Calculated properties

DFT (PBEsol) gives RuRhCdSn (F-43m) an incompressibility of 186 GPa.